{"compound": "CuSbF6", "space_group": "R-3", "system": "neutral F self-interstitial (F_i), 32-atom cell, from the pure elements", "method": "SevenNet-0 (machine-learned potential)", "formation enthalpy [eV]": -1.44}
{"compound": "Ba2CaReO6", "space_group": "Fm-3m", "system": "substitutional Rb impurity at the Ba site (Rb_Ba), 1 in 8", "method": "vdW-DF-cx", "average DOS within approximately ±0.4 eV of the Fermi level [states/eV per atom]": 0.398}
{"compound": "Ba8ZnGa2 (110) surface", "space_group": "C2/m", "system": "11.0 Å film", "method": "DFT-HSE06", "remark": "doubtful: it includes the strain energy of another functional's geometry", "γ_surf [J/m²]": 0.40}
{"compound": "Pb2SnSSe2 (11-20) surface", "space_group": "P-3m1", "system": "8.5 Å film", "method": "DFT-HSE06", "IP [eV]": 4.65}
{"compound": "La5GaSe4", "space_group": "I4/m", "system": "substitutional S impurity at the Se site (S_Se), 1 in 12", "method": "rev-vdW-DF2", "average DOS within approximately ±0.4 eV of the Fermi level [states/eV per atom]": 0.434}
{"compound": "MoGeO2", "space_group": "R-3m", "method": "DFT-r2SCAN", "formation energy [eV per atom]": -1.28}
{"compound": "Pd7Au3", "space_group": "C2/m", "method": "MACE-MPA-0 (machine-learned potential)", "volume [Å^3/atom]": 16.2}
{"compound": "InAu3Sn", "space_group": "Pmmn", "system": "(100) surface, 11.1 Å film", "method": "PBEsol+D3(BJ)", "calculated energy gap [eV]": 0.00}